DFT results

| Crystal | Space group | System | Method | Remark | Result |
|---|---|---|---|---|---|
| a-InGaZnO4 | - | 12 non-hydroxyl O atoms (those within 4 Å of the defect) at interstitial H (charge +1; as a hydroxyl; nearest metals Ga at 2.5 Å, In at 2.7 Å, In at 2.8 Å, Ga at 3.1 Å and In at 3.1 Å) | r²SCAN | not checked against measurements; a learned potential made the glass; without the cell's charged background, about 0.2 eV higher per unit of positive charge | site-averaged initial-state O 1s CLBE shift relative to the same sites without the defect 0.10 eV |
| gaseous Hf(OMe)⁺ | - | singlet, cation of: methoxohafnium | B2GP-PLYP-D3(BJ)//ωB97X-D3(BJ) | - | electronic energy of the triplet state with respect to the singlet state 0.54 eV |
| Ti-site co-substituted α-PbO2-type TiO2 (1 In + 1 Sb, 8-f.u. cell) | - | lowest-energy configuration found, zero stress | HSE06 on r²SCAN+rVV10 geometries | the same calculation in r2SCAN+rVV10 missed its lab check; these methods wrongly put other TiO2 phases below rutile; the α-PbO2-type cell's phonons weren't tested | ΔE vs. rutile -15.3 meV per formula unit |
| thiospinel copper cobalt sulfide | - | r2SCAN-optimized geometry | HSE06 + Boltzmann transport with a constant mean free path | the same calculation in r2SCAN missed its lab check | 295 K Hall concentration (unsigned, from the mean Hall coefficient) 0.916 ×10²² cm⁻³; Hall mobility per nm of mean free path at 295 K 3.31 cm²/(V s) |
| amorphous In-Ga-Zn oxide (In:Ga:Zn = 3:1:2) | - | O atom (bonded to 1 In, 1 Ga and 1 Zn; 3.79 Å from the defect) at interstitial H (charge -1; as a hydroxyl; nearest metals Zn at 2.3 Å, Zn at 2.5 Å, In at 2.8 Å, In at 2.8 Å and Zn at 2.9 Å) | HSE06 on r²SCAN geometries | such values missed their lab check; a learned potential made the glass; it may ionize in a larger cell; metals trap two of the electrons, and in HSE06 such forms are almost never as stable as charge +1 | NQCC C_Q for ¹⁷O -5.18 MHz |
| the aqueous equilibrium [TeF4(H2O)] + F⁻ ⇌ [TeF5]⁻ + H2O | - | - | LC-ωPBE-D3(BJ)/SMD//B3LYP-D4 with no outer waters | the same calculation in ωB97M-V/SMD missed its lab check; the method's mean absolute error on like measurements is 8.8 log units | log₁₀ K_bind (25 °C) 20.2 |
| wurtzite AlN with Mg on 25% of the cation sites and V on 12.5% of the cation sites | - | stress-free, one quasi-random Al30Mg12V6N48 cell, single domain | r²SCAN | the same calculation in r2SCAN+rVV10 missed its lab check; the gap is narrow, which makes responses unsure | d33 9.6 pm/V; d31 -3.5 pm/V; d15 -2.0 pm/V; d33,f with in-plane substrate clamping, along c 6.52 pm/V |
| gaseous Zr(NH2)2(NMe2)2 | - | name: diamidobis(dimethylamido)zirconium | ωB97M-V//ωB97X-D3(BJ) | - | ΔE_relax (cation, neutral geometry → cation geometry) -0.84 eV |
| amorphous Ga-Zn mixed oxide with a molar Ga-to-Zn ratio of 1:2 | - | Zn atom (neighbours O at 1.91, 1.92, 1.98 and 2.31 Å; nearest metal Ga at 2.78 Å; 2.52 Å from the defect) at an O vacancy (charge +2; the missing O was bonded to 1 Ga and 2 Zn; nearest metals Zn at 2.5 Å, Zn at 2.5 Å, Ga at 2.9 Å, Ga at 3.1 Å and Ga at 3.4 Å) | LAK ΔSCF on r²SCAN geometries | not checked against measurements; a learned potential made the glass; includes a lasting rearrangement of the glass; without the cell's charged background, about 0.2 eV higher per unit of positive charge | ΔE_B(Zn 2p) with respect to the pristine-film Zn average 0.53 eV |
| a Si dangling bond (backed by three Si) near the interface of Si2N2O on Si(001) | - | 1.0 Å into the Si from interface 2, total charge 0, reaction: Si• + HF → Si-F + H | HISS | one path at one site in one model; the released atom ends up bonded, not free; an end point may not be fully relaxed; not checked against measurements | energy change of the reaction (products minus reactants) -0.56 eV |
| gaseous TaF4(OSiMe3)⁻ | - | doublet, anion of: tetrafluoro(trimethylsiloxo)tantalum | ωB97X-D3(BJ) | - | shortest centre–ligand Ta–F bond distance 1.930 Å; maximum Ta–F distance (central atom to ligand) 1.978 Å; Ta–O distance 1.961 Å; smallest angle between two Ta–F bonds at the same Ta atom 84 °; widest F–Ta–F angle 157 °; smallest F–Ta–O bond angle 84 ° |
| cubic AlAgLi2 | F-43m | r2SCAN-optimized geometry | LAK + Boltzmann transport with a constant mean free path | the same calculation in r2SCAN missed its lab check | initial slope dρ_H/dB of the ordinary Hall resistivity at 295 K (negative if electron-like) 0.624 ×10⁻¹⁰ m³/C |
| self-trapped holes (a peroxide at charge +2) in amorphous In2O3 | - | charge +2, as a peroxide ion, with O bonded to In at 2.14 Å, In at 2.22 Å, and O bonded to In at 2.14 Å | r²SCAN | a learned potential made the glass | oxygen–oxygen bond length 1.476 Å; highest harmonic wavenumber of the defect with the host atoms frozen 878 cm-1; mean atoms-in-molecules (AIM) charge of that oxygen -0.69 e |
| substrate-free ZrO2 film 8 cation layers thick, cut parallel to the (112) plane of the tetragonal P42/nmc crystal | - | indexing cell: 3.6 × 3.6 × 5.2 Å, supercell: 2×1, surfaces: bare | r²SCAN+rVV10 | not checked against measurements; it may have no barrier to the lower form; only metastable | tensile (+) or compressive (−) surface stress along the cell's 10.17 Å axis -2.32 N/m; transverse surface stress (90° to the 10.17 Å cell axis, tensile > 0) 5.27 N/m; absolute in-plane shear surface stress parallel to the 10.17 Å cell edge 0.72 N/m |
| cubic C (carbon) | Fd-3m | Tc_C center, lowest-energy configuration for each charge state | HSE06 | - | formation energy relative to the unstrained crystal at -1.5% hydrostatic volume strain, defect charge 0 580 meV; formation energy relative to the unstrained crystal at +1.5% hydrostatic volume strain, defect charge 0 -565 meV; E_f(ε) − E_f(0) for charge state q = 0, biaxial strain ε = -2% in the (001) plane, most favorable orientation 1244 meV; E_f(ε) − E_f(0) for charge state q = 0, biaxial strain ε = +2% in the (001) plane, most favorable orientation -1385 meV; strain-induced shift in formation energy for the lowest-energy defect orientation, uniaxial stress along [110], -1% strain, q = 0 302 meV; strain-induced shift in formation energy for the lowest-energy defect orientation, uniaxial stress along [110], +1% strain, q = 0 -345 meV |
| CaAuGa | Pnma | r2SCAN structure, axes b < a < c | HSE06 + Boltzmann transport with a constant mean free path | the same calculation in r2SCAN missed its lab check; the mean Hall coefficient's sign depends on the scattering that is assumed | ordinary low-field Hall coefficient R_H for B ∥ a at 295 K (negative for electrons) 0.024 ×10⁻¹⁰ m³/C; normal Hall coefficient at 295 K (low field along b, negative for n-type conduction) -3.76 ×10⁻¹⁰ m³/C; ordinary weak-field Hall coefficient at 295 K with the field along the c axis (negative for electron-like carriers) -4.34 ×10⁻¹⁰ m³/C; low-field ordinary Hall constant at 295 K, averaged over field directions (positive if hole-like) -2.69 ×10⁻¹⁰ m³/C |
| amorphous In-Ga-Zn oxide (In:Ga:Zn = 1:1:2) | - | O atom (neighbours Zn at 1.94 Å (which has 4 O), Zn at 2.02 Å (4 O), Zn at 2.05 Å (4 O), In at 2.14 Å (6 O)), defect-free, quenched sample 4 | r²SCAN ΔSCF | not checked against measurements; a learned potential made the glass | ΔE_B(O 1s) with respect to the pristine-film O average -0.32 eV |
| gas-phase dissociation RuMeF → RuMe + F | - | - | PBE0-D3(BJ)//ωB97X-D3(BJ) | not checked against measurements | BDE(0 K) 4.49 eV |
| fluorinated β-Ga2O3(010) with 11.6×10¹⁴ F/cm² | - | ligand transfer F* + HI → I* + HF, which hands I to a top Ga atom (originally bonded to 3 F and 2 O), surface unit cell of 1.37 nm² | RPBE//r²SCAN+rVV10 | not checked against measurements; the ligand ends on another atom; the surface is metastable, as it has a lower form | E_rxn, isolated reactants to isolated products -0.36 eV; product desorption energy 0.10 eV |
| zinc-blende aluminum arsenide | F-43m | Mo_i center | HSE06 | a lower state may be missing; this method missed its lab check on levels | ZPL of the conduction-band-to-defect transition (initial charge state +1) 1.06 eV; reorganization energy for electron capture by the q = +1 defect 0.19 eV; average vibrational quantum for electron capture by a centre of charge +1 39 meV; lower limit of the Huang-Rhys parameter for electron capture at q = +1 4.8; classical electron capture barrier ΔE_b (initial charge +1) 1.03 eV; free-to-bound emission peak (radiative electron capture, initial q = +1) 0.87 eV |
| wurtzite GaN with Si on 6.25% of the cation sites and compensating vacancies on 2.08% of the cation sites | - | stress-free, one quasi-random Ga44Si3N48 cell | HSE06 | not checked against measurements | lattice parameter a 3.169 Å; cell parameter c 5.157 Å |
| NH2-terminated GaN(0001) with NH3 replacing NH2 on one in four of the top Ga atoms | - | surface N atom (bonded to 2 H and Ga; accepting 2 H bonds from N, donating 2 H bonds to N; level with the surface's top heavy atom; one of 9 alike) | r²SCAN ΔSCF on r²SCAN+rVV10 geometries | its lab check passed, but had no case like this; the slab has an unscreened polarization field | N 1s XPS binding energy on the vacuum scale with single-line experimental calibration 401.86 eV; N 1s final-state shift vs. the substrate line 1.31 eV |
| the reaction AlCpI* → Al(Cp)* + I* on Al/Co-terminated CoAl(110) | - | - | harmonic transition-state theory on RPBE//rev-vdW-DF2 | close to its periodic image, so may depend on the cell's size; an earlier saddle may be higher | base-10 logarithm of the forward reaction rate constant in s⁻¹ at 200 °C 5.0; base-10 logarithm of the forward reaction rate constant in s⁻¹ at 300 °C 6.2; base-10 logarithm of the forward reaction rate constant in s⁻¹ at 400 °C 7.1; log10 of the site-normalized backward rate constant in s⁻¹ at unit coverages, 300 °C -2.2 |
| Si(111) with a full layer of H, one on each top Si atom | - | etch step (*Si)Si(OH)3 + H2O(g) → *SiH + Si(OH)4(g) (H2O breaking the last Si-Si back bond), surface unit cell of 1.15 nm² | r²SCAN+rVV10 | the reference surface relaxed to a lower form | r(Si-O) at the TS, bond formed 1.81 Å; r(Si-H) at the TS, bond formed 2.48 Å; oxygen-hydrogen distance in the transition-state geometry, for the bond that breaks 0.99 Å; Si-Si distance at the transition state, a bond that the reaction breaks 3.08 Å; lower bound on the imaginary-mode wavenumber of the transition state 144 cm-1 |
| CsCl-type RuAl Σ3 (111)[1-10] symmetric tilt boundary with interstitial H | - | solute coverage 1.62 atoms/nm² | r²SCAN | - | minimum H-Ru internuclear distance 1.68 Å; minimum H-Al internuclear distance 1.90 Å; Bader charge on the hydrogen solute -0.52 e; GB expansion along the plane normal, referenced to the clean GB 0.03 Å |
| amorphous In-Ga oxide (In:Ga = 1:1) | - | O atom (neighbours Ga at 1.88 Å (which has 4 O), In at 2.21 Å (6 O), In at 2.22 Å (6 O), In at 2.36 Å (6 O)), defect-free, quenched sample 3 | HSE06 ΔSCF on r²SCAN geometries | not checked against measurements; a learned potential made the glass | ΔE_B(O 1s) with respect to the pristine-film O average 0.46 eV |
| rutile titanium dioxide | - | N_O center | r²SCAN with HSE06 band edges | such peaks were too low in GaN; this method missed its lab check on levels | free-to-bound emission peak (radiative electron capture, initial q = 0) 1.05 eV |
| exchange reaction WCl5(g) + SiH(CH3)3(g) → WHCl4(g) + SiCl(CH3)3(g) | - | - | ωB97X-D3(BJ) | - | length of the first reactant's tungsten–chlorine bond undergoing reaction 2.30 Å; MBO(W–Cl) for the reacting bond in the first reactant 1.10; q_Hirshfeld(W) in the first reactant 0.51 e; separation between the Si and H atoms of the second reactant's reacting bond 1.49 Å; Mayer bond index for the Si-H bond that reacts in the second reactant 0.94; Hirshfeld charge on Si in the second reactant 0.36 e |
| amorphous indium gallium zinc oxide with an atomic ratio of In:Ga:Zn = 1:3:6 | - | O atom (bonded to 1 Ga and 2 Zn; to 1 Ga and 3 Zn without the defect; 1.42 Å from the defect) at an O vacancy (charge +2; the missing O was bonded to 1 Ga and 3 Zn; nearest metals Ga at 2.1 Å, Zn at 2.4 Å, Zn at 2.4 Å, Zn at 2.6 Å and Zn at 2.9 Å) | r²SCAN | not checked against measurements; a learned potential made the glass; includes a lasting rearrangement of the glass; without the cell's charged background, about 0.2 eV higher per unit of positive charge; with the core hole its sign may differ | initial-state O 1s binding energy relative to the average for oxygen in the defect-free film 0.18 eV; initial-state chemical shift of the O 1s XPS binding energy from the same atom's defect-free value 0.16 eV |
| Si-Br cleavage by OH⁻(aq) in SiH3-Br | - | 3 extra explicit H2O, [etchant] = 1 M, direct route, no adduct | DLPNO-CCSD(T)/CBS//B3LYP-D4 plus ωB97M-V/SMD solvation | this method missed its lab check; rough, as its top isn't a saddle | free energy of activation ΔG_act (25 °C, max. rise from reactants or any prior minimum) 31.8 kJ/mol; log10(k_Eyring/s⁻¹) per bond at 25 °C with 1 mol/L etchant 7.2 |
| alpha-quartz SiO2 | P3221 | Ge on Si's site next to N on O's site, charge +1, spin 1, about C1 symmetry, nucleus: Si with 3 O at 1.58 Å and 1 N at 1.81 Å, 1.81 Å from the atom with the most spin | r²SCAN on HSE06 geometries | - | net spin within the atom's Voronoi cell -0.014 electrons |
| gaseous AlCl3(AsH3) | - | name: (arsine)trichloroaluminium | ωB97X-D3(BJ) | - | ZPE correction 0.821 eV; lowest vibrational frequency in the harmonic approximation 60 cm-1; largest harmonic wavenumber 2368 cm-1 |